Simulation summary

orthorhombic zinc silicon nitride; a learned potential, quasi-harmonic to first order, on a structure that the potential relaxed and DFT didn't; thermal expansion along c at 300 K by a learned potential: 3.3 10⁻⁶/K
FeCo6 (R-3); a learned potential, quasi-harmonic to first order, on a structure that the potential relaxed and DFT didn't; thermal expansion along c at 300 K by a learned potential: 12.1 10⁻⁶/K